First-principles data

When an interstitial Sb in OSG (SiCOH) (a quarter of bridging linkages CH2) (charge +1, mean over cells' lowest sites) is calculated with r2SCAN meta-GGA (remark: the glass is a bond-switching model), the net Bader charge of Sb is 1.40 e and the spin moment of the whole cell (N↑ − N↓) is 0 Bohr magnetons.
We ran r2SCAN+rVV10 on one Sb atom on substrate-free monolayer 1H-MoSe2 with a Mo-centred vacancy including three of its first-shell Se atoms (cut from the top face) (where it lands from above) and found that its net Bader charge of Sb is 0.24 e, its Hirshfeld atomic spin moment, Sb is 0.04 Bohr magnetons, its spin moment of the whole cell (N↑ − N↓) is 1 Bohr magnetons and its shortest Sb-Mo distance is 2.74 angstrom.
We ran r2SCAN meta-GGA on an extra Sb atom in fluorosilicate glass (SiOF) with 7% F (charge 0, mean over cells' lowest sites) (remark: the glass is a bond-switching model) and found that its net Bader charge of Sb is 0.12 e and its spin moment of the whole cell (N↑ − N↓) is 3 Bohr magnetons.
When Sb on Cu's site at the intrinsic stacking fault on (111) in Cu (#225) is calculated with r2SCAN meta-GGA, the Bader charge on Sb at the site closest to the fault plane is 0.08 e, the distance between antimony and its closest atom, for Sb on the site nearest the fault plane is 2.607 angstrom, the Bader charge on Sb in the bulk-like region far from the fault is 0.08 e, the dNN(Sb) far from the fault is 2.606 angstrom and the relaxation volume far from the fault is 11.6 Å3.